{"compound": "CH3NHCH2CH2N(CH3)CH3(ads) → CH3N(CH3)CH2CH2NCH3(ads) + H(ads) on Al-terminated Ni2Al3(10-11)", "method": "optB88-vdW//rev-vdW-DF2", "remark": "not checked against measurements", "reaction energy E_rxn, non-interacting separate adsorbates [eV]": -0.86}
{"compound": "reconstructed m-HfO2(001) (initially bare) with 5.7 per nm² of O→2 Cl substitutions", "system": "recoil ejection of HfCl4 from the surface, kick along the outward normal to the group HfCl4 as a whole with ligands that it shared with its neighbours, which has 1 Hf-O and 2 Cl-Hf bonds to the surface and whose Hf lies 1.98 Å below the highest atom, 1.06 nm² cell at 0 K", "method": "r²SCAN molecular dynamics", "remark": "not checked against measurements", "outward translational energy of desorbed HfCl4 (estimated, 4.328 eV recoil) [eV]": 0.55, "outward translational energy of desorbed HfCl4 (estimated, 6.089 eV recoil) [eV]": 2.02}